Computed values

When dissociative ionization of gaseous NbCl5(NH3) to NbCl5⁺ + NH3 + 2e⁻ by electron impact is calculated with ωB97M-V//ωB97X-D3(BJ) (remark: not checked against measurements), the 0 K thermochemical threshold energy is 11.29 eV. When an In atom (bonded to 5 O; 2.88 Å from the defect) at an O vacancy (charge +2; the missing O was bonded to 3 In and 1 Zn; nearest metals In at 2.1 Å, Zn at 2.2 Å, In at 2.4 Å, In at 2.9 Å and Ga at 3.0 Å) in InGaZnO4 in the amorphous phase is calculated with HSE06 on r2SCAN geometries (remark: such values missed their lab check, which had only other elements; a learned potential made the glass), the ¹¹⁵In NMR quadrupolar coupling parameter C_Q is -309 MHz. We ran transition-state theory on r2SCAN+rVV10 (no better than guessing on published processes) on the initial uptake of SiH2I2 after the inhibitor butanethiol (100 Pa; a full layer wherever it stays) on uncovered Cu(111) compared with a SiOCH surrogate, methylated amorphous SiO2 carrying 2.8 Si-bound CH3 and 1.4 OH per nm² (partial pressure of the precursor: 10 Pa) (remark: this method missed its lab check on sticking probabilities; first steps on ideal surfaces, not a film's selectivity; one patch of a glass that a learned potential made; the limits are for a further step that takes 1 s or no time; the slab may have a lower form; this approach missed its lab check on selectivity) and found that its lower estimate of log10 of the relative uptake rate, Cu(111) vs. SiOCH, at T = 250 °C is -13.7 and its upper bound on log10 of the uptake-rate ratio, Cu(111) to SiOCH, at 250 °C is -11.0. We ran rev-vdW-DF2 on the reaction (CH3)2NNH2* → CH3N(CH2)NH2* + H* on Ir(111) (remark: not checked against measurements) and found that its reaction energy with each species adsorbed separately is -0.43 eV. We ran PBEsol + non-self-consistent spin-orbit coupling on rescaled r2SCAN geometries on a free-standing [100] nanowire (d = 0.8 nm) of tetragonal tantalum monoarsenide (space group I4_1md, tetragonal) (longitudinal transport at 300 K, one 10-atom Ta5As5 unit per period) (remark: not checked against measurements) and found that its conductance in the ballistic limit (Fermi energy shifted by -0.2 eV) is 2.38 G₀, its conductance in the ballistic limit (Fermi energy shifted by -0.1 eV) is 2.00 G₀, its conductance in the ballistic limit (Fermi energy shifted by +0.1 eV) is 2.55 G₀ and its conductance in the ballistic limit (Fermi energy shifted by +0.2 eV) is 3.87 G₀. We ran r2SCAN+rVV10 on one Na atom on a free-standing 1H-WS2 monolayer with an S tetravacancy, two adjacent sites vacant in both the top and bottom faces (in its adsorbed configuration) (remark: this method missed its lab check) and found that its vertical distance from the sheet midplane is 2.86 angstrom. When an In atom (neighbours O at 2.06, 2.07, 2.07 and 2.13 Å; nearest metal In at 3.24 Å; 2.23 Å from the defect) at an O vacancy (charge +2; the missing O was bonded to 3 In; nearest metals In at 2.2 Å, In at 2.5 Å, Ga at 2.7 Å, Zn at 2.7 Å and Zn at 2.8 Å) in amorphous In-Ga-Zn oxide (In:Ga:Zn = 2:1:1) is calculated with LAK ΔSCF on r2SCAN geometries (remark: not checked against measurements; a learned potential made the glass; includes a lasting rearrangement of the glass; without the cell's charged background, about 0.2 eV higher per unit of positive charge), the indium 3d core-level binding energy minus its mean value in the film without defects is 0.68 eV. When an isolated pair of neutral Se and Sn atoms (lowest electronic state found, relative to the separate atoms) is calculated with scalar-relativistic Hartree-Fock (remark: not checked against measurements), the interaction energy at a separation of 0.7 Å is 842.0 eV, the interaction energy at a separation of 0.8 Å is 516.5 eV, the interaction energy at a separation of 0.9 Å is 315.7 eV, the interaction energy at a separation of 1 Å is 196.1 eV, the interaction energy at a separation of 1.1 Å is 125.0 eV and the interaction energy at a separation of 1.2 Å is 81.36 eV. We ran r2SCAN+rVV10 on a free-standing (110) film of 3 cation layers cut from zinc blende (F-43m) GaN (Miller indices referred to a 4.5 × 4.5 × 4.5 Å cell, clean surface) (remark: not checked against measurements) and found that its surface energy γ (mean of both faces) is 2.31 J m-2, its formation energy E_f with respect to bulk wurtzite (P63mc) is 1392.1 meV per cation, its energy of the crystal that it was cut from relative to the bulk wurtzite (P63mc) phase is 13.6 meV per cation and its vacuum-level difference ΔE_vac between the two sides (absolute value) is 0.00 eV. When a 5-atom Ru cluster on α-cristobalite SiO2(101) with 4.9 Si-CH3 per nm² (lowest form found, unreacted with the surface) is calculated with GGA-PBEsol (remark: the same calculation in r2SCAN+rVV10 missed its lab check; rests on an intact structure that is metastable against reacting with the surface), the −E_form per atom of the adsorbed cluster, relative to isolated adatoms (positive = stable) is 2.75 eV, the E_detach (one atom to an isolated adatom) is 4.47 eV and the binding energy relative to separate adsorbed clusters of 3 and 2 atoms (positive if bound) is 6.62 eV. When the point defect Ag_{Ga} in monoclinic gallia (6-coordinate Ga site, mean Ga–O bond length 2.00 Å, spin-only moments 1 μB (charge -1) and 0 μB (charge -2)) is calculated with r²SCAN (remark: such energies were too low in their lab check), the E_opt (vertical), electron photoionization to the conduction band from charge -2 is 1.48 eV. We ran r²SCAN on Sc segregated at the Σ3 (111)[1-10] symmetric tilt grain boundary in fcc Cu (1 solute atom per 0.66 nm²) (remark: not checked against measurements) and found that its ΔE_seg,FS from substitutional bulk Cu, minimum-energy site on either fracture surface, negative if bound is -0.55 eV. When hcp Ru(0001) with a flat, clean surface (single primitive cell in the surface plane, no lateral supercell) is calculated with r2SCAN + Boltzmann transport (remark: this method missed its lab check), the degree of diffuse electron scattering, 1 - p (0 when purely specular) is 0.034, the thickness-normalised excess resistivity Δρ·d for one surface of a thick film is 0.24 μΩ cm nm, the complement of the specularity parameter, 1 - p, before structural relaxation (0 for specular scattering) is 0.035 and the Δρ·d per surface, thick-film limit, p = 0 is 7.15 μΩ cm nm. We ran rev-vdW-DF2 on epitaxial Ti strained to the in-plane lattice of Al(111) (remark: the same calculation in r2SCAN+rVV10 missed its lab check on wetting) and found that its ΔEf (ML 1) per atom vs. unstrained bulk metal, negative for wetting is 0.40 eV, its formation energy per atom of monolayer 2 relative to the unstrained bulk metal is -0.10 eV, its formation energy per atom of monolayer 3 relative to the unstrained bulk metal is 0.04 eV, its Δγ for the first monolayer, bulk-metal reference is 0.91 J m-2, its cohesive energy per atom of the first monolayer on the substrate, including film–substrate bonding, vs. free atoms (positive = bound) is 4.98 eV and its energy per atom to bury the first monolayer beneath the top substrate layer is -0.87 eV. We ran optB88-vdW//r2SCAN+rVV10 on the reaction O-H* + Ru(cymene)(chd) → O-Ru(chd)(cymene·H)* (Ru(cymene)(chd) = (1,3-cyclohexadiene)(p-cymene)ruthenium) on amorphous Al2O3 film surface with an areal OH density of 7.2/nm² (1.11 nm² surface unit cell) (remark: not checked against measurements; one patch of a glass that a learned potential made; the slab has a lower form) and found that its reaction energy before product desorption, relative to the separated reactants is -0.41 eV. We ran r2SCAN on r2SCAN+rVV10 geometries on a surface N atom (bonded to 2 Si, and to Si of the adsorbate; 0.1 Å below the adsorbate-free surface's top heavy atom) beside reacted SiMe3Cl (split into C3H8Si (on N and Si), H (on N) and Cl (on Si)) on adsorbate-free β-Si3N4(0001) (surface coverage 0.67 nm⁻²) (remark: the surface is metastable, as it has a lower form; other products may be lower) and found that its ground-state Bader charge of N is -2.30 e and its final-state partial charge on N from Bader analysis, including the charge of the core hole is -1.72 e. When the reaction Zr(NMe2)4 → C8H23N4Zr* + H* (by C-H scission; Zr(NMe2)4 = tetrakis(dimethylamido)zirconium) at a full inhibitor layer of acetylacetone (enol) (bound by Hacac → C5H7O2* + ½ H2; 2.7 per nm²), less one molecule per cell, on bare W(110) slab (1.48 nm² surface unit cell) is calculated with optB88-vdW//r2SCAN+rVV10 (remark: not checked against measurements), the ETS − E(separated reactants) is -0.48 eV, the transition-state energy relative to the adsorbed state is 0.34 eV, the change in transition-state energy on inhibition, inhibited minus uninhibited, most favourable site on each surface is 2.61 eV and the reaction energy before product desorption, relative to the separated reactants is -1.51 eV. When the reaction Hf(NMe2)4 → C8H23HfN4* + H* (by C-H scission; Hf(NMe2)4 = tetrakis(dimethylamido)hafnium) on bare WC(0001), ending in W (0.88 nm² surface unit cell) is calculated with optB88-vdW//r2SCAN+rVV10 (remark: not checked against measurements), the reaction energy before product desorption, relative to the separated reactants is -4.85 eV. When wurtzite GaN containing 16.7 at.% scandium relative to total cations ((0001) film, εxx = εyy = 0%, single SQS cell (Ga40Sc8N48), lowest unconstrained switching pathway found, 48 f.u. switched) is calculated with GGA-PBEsol (remark: not checked against measurements), the ferroelectric switching energy barrier is 97.5 meV per formula unit. When InMe3 adsorbed on Si(111), with one Cl on each top Si atom (coverage 0.87 per nm², intact) is calculated with ωB97M-V//r2SCAN+rVV10 (remark: not checked against measurements; at best metastable, as a reacted form is lower in r2SCAN+rVV10), the electronic adsorption energy ΔE_ads, exothermic negative is -0.48 eV. We ran HSE06 (partly with r2SCAN force constants) + T-matrix and Boltzmann transport on interstitial Si in diamond-cubic Ge (space group Fd-3m) (charge +2, no free-carrier scattering, 1e20 defects/cm³) (remark: the same calculation in r2SCAN missed its lab check on dopants that give free carriers; from a small supercell, whose images affect the defect strongly) and found that its phonon heat conductivity at a temperature of 200 K is 69.1 W m-1 K-1, its phonon heat conductivity at a temperature of 400 K is 35.5 W m-1 K-1 and its phonon heat conductivity at a temperature of 600 K is 24.3 W m-1 K-1. When wurtzite GaN with Ca on 16.7% of the cation sites and Ta on 8.33% of the cation sites (stress-free, one quasi-random Ga36Ca8Ta4N48 cell) is calculated with LDA (remark: the same calculation in r2SCAN+rVV10 missed its lab check), the ion-clamped dielectric constant perpendicular to c is 6.20 and the out-of-plane optical dielectric constant (parallel to c) is 6.32. When a neutral Mo atom interacting with a neutral Xe atom in vacuum (lowest state found, E(AB) − E(A) − E(B)) is calculated with scalar-relativistic ωB97M-V (remark: not checked against measurements), the interaction energy at a separation of 0.35 Å is 8657.5 eV, the interaction energy at a separation of 0.4 Å is 5963.4 eV, the interaction energy at a separation of 0.45 Å is 4298.6 eV, the interaction energy at a separation of 0.5 Å is 3201.4 eV, the interaction energy at a separation of 0.6 Å is 1840.6 eV and the interaction energy at a separation of 0.7 Å is 1070.1 eV. When Mo solute substituting for Al at the edge dislocation with Burgers vector 1/2⟨110⟩ in cubic aluminium (space group Fm-3m, cubic) (dislocation with b = 1/2⟨110⟩ lying along ⟨112⟩ in the (111) slip plane, defect–image distance 9.8 Å along the line) is calculated with GGA-PBEsol, the shortest bond length of Mo at the dislocation core is 2.69 angstrom, the Löwdin charge on Mo at the dislocation core is 0.11 e, the distance from the dislocation core center to the most stable site is 4.7 angstrom and the ΔV/V (Voronoi) of its most favorable site in the clean core is -2.4 %.